With r²SCAN, we obtain for Y2MnFeGe2C in Cm a paramagnetic Curie–Weiss temperature of -802 K. With r2SCAN+rVV10, we obtain for cubic Cu3TaS4 (110) grown on orthorhombic LaFeO3 (100) an interfacial work of separation of 1.11 J m-2 and an interface dipole potential of 2.60 eV. With r²SCAN, we obtain for Co6MgY12 in Im-3 a C44 of 21.0 GPa. Calculations on Pa2Li3KS6 in C2/m with r²SCAN yield an absolute local spin moment on Pa including SOC of 0.79 μ_B and a total spin magnetic moment with spin-orbit coupling of 1.84 μB per formula unit. Calculations on electrons as charge carriers in Sn2PtFeNb2 in I-42d with HSE06+SOC yield a Seebeck coefficient S at room temperature and doping concentration 1e+18 cm⁻³ of -458 uV/K, a Seebeck coefficient S at room temperature and doping concentration 1e+19 cm⁻³ of -264 uV/K, a Seebeck coefficient S at room temperature and doping concentration 1e+20 cm⁻³ of -98 uV/K and a Seebeck coefficient S at room temperature and doping concentration 1e+21 cm⁻³ of -37 uV/K. With r²SCAN, we obtain for Ga3Ba4Si in Pmm2 a silicon electric field gradient (V_zz) of -2.78 ×10²¹ V/m² and a η of the EFG at Si of 0.90. Calculations on Ir2TiHfLa in I-4m2 with r²SCAN yield a hafnium electric field gradient (V_zz) of 22.2 ×10²¹ V/m². With r²SCAN, we obtain for Ca5Ge2As in I4/mcm an As 4p orbital occupancy per atom of 4.9 and a VBM-referenced center of mass of the occupied As 4p partial DOS of -2.46 eV. Calculations on recoil-free γ-ray resonance absorption by gold-197 in Zn3Au2NiHf3 in P-62m with r²SCAN yield a quadrupole splitting ΔE_Q of Au of 2.61 mm/s, a gold electric field gradient (V_zz) of 24.6 ×10²¹ V/m² and a η of the EFG at Au of 0.00. With HSE, we obtain for TaPu3Li3S8 in R-3m a calculated E_g of 0.38 eV. With r2SCAN with HSE06 band edges, we obtain for a Ti_Nb center in NbGaBa2O6 in Fm-3m (in the growth environment that most promotes this defect) a formation energy with the Fermi level at midgap of -0.02 eV. Calculations on Pbcn Mo2C(010) on Cmcm ZrSi(001) with r2SCAN+rVV10 yield an interfacial work of separation of 3.90 J m-2, a shortest interatomic distance across the interface of 2.00 angstrom and a Φ(Mo2C) − Φ(ZrSi) of 0.60 eV. With r2SCAN+U, we obtain for Ti2ScO5 in Cc an rms atomic displacement of scandium per Cartesian direction at 298 K of 0.067 angstrom, an rms atomic displacement of titanium per Cartesian direction at 298 K of 0.063 angstrom and an rms atomic displacement of oxygen per Cartesian direction at 298 K of 0.074 angstrom. Calculations on Ir2Ni2Y2P3 in I-4m2 with r²SCAN yield an iridium electric field gradient (V_zz) of 1.98 ×10²¹ V/m², a η of the EFG at Ir of 0.26, a magnitude of e²qQ/h at the Ir site of 39.0 MHz and a maximum iridium nuclear quadrupole resonance (NQR) frequency of 19.7 MHz. Calculations on RhPd3Pt4 in I4/mmm with r2SCAN+SOC yield a Rh orbital moment for magnetization along the c axis of 0.069 μ_B, a Pt orbital moment for magnetization along the c axis of 0.101 μ_B, a local orbital moment on Rh for spin quantisation along the a axis of 0.051 μ_B and a local orbital moment on Pt for spin quantisation along the a axis of 0.128 μ_B. Calculations on AuTaTi2C in P4/mmm with r²SCAN yield a spin-wave stiffness of 634 meV Å² and an exchange constant A of 3.4 pJ/m. With r2SCAN+rVV10, we obtain for V2HgO2F8 in P-1 a mercury electric field gradient (V_zz) of -18.6 ×10²¹ V/m², a η of the EFG at Hg of 0.80, a magnitude of e²qQ/h at the Hg site of 175 MHz and a maximum mercury nuclear quadrupole resonance (NQR) frequency of 96.1 MHz. With r²SCAN, we obtain for La3FeIn3Ge2 in P-62m a Ge 4p orbital occupancy per atom of 2.8 and a germanium 4p band centre (filled states only, Fermi level at zero) of -2.15 eV. With r2SCAN+SOC, we obtain for Ni6CoMo2 in C2/m an orbital contribution to the Co magnetic moment with spins oriented along [0.07 0 1] of 0.048 μ_B and an orbital contribution to the Co magnetic moment with spins oriented along [1 0 0.36] of 0.053 μ_B. With HSE, we obtain for interstitial B in Li3BN2 in P21/c (remark: further charges may be stable) a transition level ε(+/3+) measured from the VBM of 2.21 eV, a transition level ε(+/3+) measured down from the CBM of 2.50 eV, a transition level ε(−/+) measured from the VBM of 2.97 eV, a transition level ε(−/+) measured down from the CBM of 1.73 eV, a transition level ε(2−/−) measured from the VBM of 3.90 eV and a transition level ε(2−/−) measured down from the CBM of 0.80 eV. Calculations on recoil-free γ-ray resonance absorption by gold-197 in AuPdSr2 in P2_1/m with r²SCAN yield a quadrupole splitting ΔE_Q of Au of 2.00 mm/s, a gold electric field gradient (V_zz) of 18.3 ×10²¹ V/m² and a η of the EFG at Au of 0.44. Calculations on BaSrMgWO6 in F-43m (at 300 K) with r²SCAN yield a 100 × τ_4ph⁻¹/τ_total⁻¹ for heat-carrying modes of 29 and a Wigner coherence term as a percentage of total κ_L of 22. With r2SCAN+rVV10, we obtain for BaN in C2/m (T = 300 K) a median mean free path (MFP) of heat-conducting phonons of 17 nm and a thermal-conductivity-weighted median phonon lifetime of 9.0 ps. With r2SCAN+SOC, we obtain for PtNiFe2 in I-4m2 a local orbital moment on Ni for spin quantisation along the a axis of 0.036 μ_B and a local orbital moment on Pt for spin quantisation along the a axis of 0.113 μ_B.